Computed values

KGa9Sn2O16 (space group R-3m) by DFT (r2SCAN) → volumetric mass density 5.53 g/cc, E<sub>coh</sub> per atom 4.78 eV per atom
CoFe<sub>5</sub>Sc<sub>2</sub>Ti (space group P-3m1) by DFT (r2SCAN) → volumetric mass density 6.24 g/cc, energy relative to the most stable decomposition products 12 meV/atom, E<sub>coh</sub> per atom 4.76 eV per atom, density of states at the Fermi level 0.46 per eV per atom
C<sub>4</sub>I<sub>2</sub>Y<sub>3</sub> (space group C2) by rev-vdW-DF2 → volumetric mass density 5.05 g/cc, energy relative to the most stable decomposition products 31 meV/atom, density of states at the Fermi level 0.21 per eV per atom
IrLu<sub>2</sub>O<sub>6</sub> (space group P4<sub>2</sub>/mnm) by DFT (r2SCAN) → volumetric mass density 9.16 g/cc, energy relative to the most stable decomposition products 60 meV/atom, E<sub>coh</sub> per atom 6.07 eV per atom
O<sub>32</sub>ScTi<sub>15</sub> (space group I-4m2) by DFT (r2SCAN) → volumetric mass density 3.83 g/cc, energy relative to the most stable decomposition products 32 meV/atom, E<sub>coh</sub> per atom 6.72 eV per atom, density of states at the Fermi level 0.27 per eV per atom
Cs<sub>8</sub>PbSn<sub>3</sub>Te<sub>12</sub> (space group P2/m) by HSE06+D3 → volumetric mass density 5.45 g/cc, energy relative to the most stable decomposition products 40 meV/atom
Y16Ni15AlO55F (space group R3m) by r2SCAN+U → volumetric mass density 5.67 g/cc
GaAl5O9 (space group P3c1) by DFT (r2SCAN) → volumetric mass density 4.44 g/cc, energy relative to the most stable decomposition products 9 meV/atom, E<sub>coh</sub> per atom 6.19 eV per atom
Bi2O3 (space group C2/m) by r2SCAN+D4 → volumetric mass density 9.38 g/cc; vs measured: Bi2O3 (bismite, P21/c): density 9 g/cm³
Ir<sub>3</sub>O<sub>14</sub>Pb<sub>5</sub> (space group R-3m) by DFT (r2SCAN) → volumetric mass density 10.62 g/cc, energy relative to the most stable decomposition products 20 meV/atom, E<sub>coh</sub> per atom 4.48 eV per atom, density of states at the Fermi level 0.23 per eV per atom
CCo<sub>2</sub>Zr<sub>4</sub> (space group Fd-3m) by DFT (r2SCAN) → volumetric mass density 7.10 g/cc, energy relative to the most stable decomposition products 116 meV/atom, E<sub>coh</sub> per atom 6.07 eV per atom, density of states at the Fermi level 0.65 per eV per atom
Cu<sub>6</sub>GdLa<sub>17</sub>O<sub>36</sub> (space group C2/m) by hybrid DFT (HSE06) → volumetric mass density 6.54 g/cc, energy relative to the most stable decomposition products 30 meV/atom
Fe<sub>2</sub>Ga<sub>2</sub>La<sub>3</sub>O<sub>12</sub>Sm (space group R32) by DFT (r2SCAN) → volumetric mass density 7.09 g/cc, energy relative to the most stable decomposition products 24 meV/atom
AuH<sub>4</sub>Hf<sub>4</sub> (space group P-4m2), without spin polarization by DFT (r2SCAN) → volumetric mass density 13.22 g/cc, E<sub>coh</sub> per atom 4.76 eV per atom, density of states at the Fermi level 0.382 per eV per atom
BiS<sub>3</sub>Tm (space group P2<sub>1</sub>3) by r2SCAN+rVV10 → volumetric mass density 6.13 g/cc, energy relative to the most stable decomposition products 67 meV/atom
AlGaLa<sub>2</sub>O<sub>6</sub> (space group R-3) by DFT (r2SCAN) → volumetric mass density 6.89 g/cc, energy relative to the most stable decomposition products 4 meV/atom, E<sub>coh</sub> per atom 6.42 eV per atom
BiSc<sub>8</sub>Te<sub>7</sub> (space group P-6m2), without spin polarization by r2SCAN+rVV10 → volumetric mass density 5.90 g/cc, E<sub>coh</sub> per atom 4.64 eV per atom, density of states at the Fermi level 0.574 per eV per atom
LuO<sub>3</sub>Sc (space group Ibca) by DFT (r2SCAN) → volumetric mass density 6.91 g/cc, energy relative to the most stable decomposition products 16 meV/atom, E<sub>coh</sub> per atom 7.22 eV per atom
GaInO<sub>3</sub> (space group Pna2<sub>1</sub>) by DFT (r2SCAN) → volumetric mass density 6.49 g/cc, energy relative to the most stable decomposition products 38 meV/atom, E<sub>coh</sub> per atom 4.68 eV per atom
Mo<sub>2</sub>Te<sub>6</sub>W (space group Cm) by r2SCAN+rVV10 → volumetric mass density 8.14 g/cc, energy relative to the most stable decomposition products 13 meV/atom, E<sub>coh</sub> per atom 4.17 eV per atom
Sr7Cu16SnO24 (space group Pmm2) by r2SCANh → volumetric mass density 5.56 g/cc, energy relative to the most stable decomposition products 74 meV/atom
Ga<sub>6</sub>HfTa (space group P4/mmm) by r2SCAN+rVV10 → volumetric mass density 10.11 g/cc, energy relative to the most stable decomposition products -7 meV/atom, E<sub>coh</sub> per atom 4.49 eV per atom, density of states at the Fermi level 0.15 per eV per atom
GaGe<sub>4</sub>InN<sub>8</sub>Na<sub>2</sub> (space group P1) by r2SCAN+rVV10 → volumetric mass density 5.35 g/cc, energy relative to the most stable decomposition products 42 meV/atom, E<sub>coh</sub> per atom 4.27 eV per atom
CsCu<sub>2</sub>NaNi<sub>4</sub>Sn<sub>6</sub>Zr<sub>5</sub> (space group P3m1) by r2SCAN+rVV10 → volumetric mass density 6.54 g/cc, E<sub>coh</sub> per atom 4.80 eV per atom, density of states at the Fermi level 0.24 per eV per atom